First-principles data

| crystal | space group | method | remark | result |
|---|---|---|---|---|
| AlAuTe₂ | P3̄m1, no. 164 | r2SCAN+rVV10 | - | electronic density of states near the Fermi level (within about 0.2 eV) 0.319 states/eV per atom; mean magnitude of the group velocity on the Fermi surface 6.431 10⁵ m/s |
| Ta₂SrPbO₆ | P4/mmm, no. 123 | DFT-PBE | doubtful | electronic density of states near the Fermi level (within about 0.2 eV) 0.382 states/eV per atom |